Within r2SCAN with independent particles and HSE06's gap, at 589 nm, cubic Rb2NaMoF6 (Fm-3m, no. 225) (gap: HSE06, wavelength: 589, thickness: 500) is found to have a refractive index at 589 nm, if that lies below the direct gap of 1.50 and a birefringence at 589 nm, if that lies below the direct gap of 0.000. Within r2SCAN+rVV10, orthorhombic TlCuMn2Te3 (Cmme, no. 67) is found to have a density of 6.58 g/cm³, an energy above competing phases of 67 meV/atom and a cohesive energy of 3.33 eV/atom. Within DFT-PBE, LiTlCr2S4 (Imma) is found to have a largest atomic moment of 2.94 μB, a magnetisation of 0.47 T, a size of the spin polarisation at Fermi level of 73 % and a lead of parallel spins over the best other order of 25 meV per magnetic atom. Within r2SCAN+rVV10, tetragonal CsNaCu2Se4 (P-421m, no. 113) is found to have a density of 4.80 g/cm³ and a cohesive energy of 3.18 eV/atom. hexagonal Ta3Ni3BeB2 (P-62m, no. 189) was studied in DFT-r2SCAN, where its net moment equals 0.00 μB/atom. orthorhombic Be2B2O5 (Cmc21, no. 36) was studied in DFT-r2SCAN, where its volume equals 7.2 Å³/atom. Within r2SCAN+rVV10, orthorhombic CsLiS (Cmce, no. 64) is found to have a density of 3.40 g/cm³, an energy above competing phases of 13 meV/atom and a cohesive energy of 3.23 eV/atom. Within r2SCAN+U, orthorhombic BaCrF4 (Cmc21, no. 36) is found to have a largest atomic moment of 3.07 μB, a magnetisation of 0.00 T and a lead of parallel spins over the best other order of -12 meV per magnetic atom. Within DFT-r2SCAN, cubic Mn2NiCu (Fm-3m, no. 225) is found to have a volume of 12.8 Å³/atom. NaFeWO5 (P212121) was studied in r2SCAN+rVV10, where its density equals 5.35 g/cm³ and its cohesive energy equals 5.65 eV/atom. Within DFT-r2SCAN, tetragonal ScCuSi2 (P4/nmm, no. 129) is found to have a volume of 15.5 Å³/atom. Within r2SCAN+rVV10, orthorhombic CsCuAu2S2 (Cmcm, no. 63) is found to have a net moment of 0.00 μB/atom.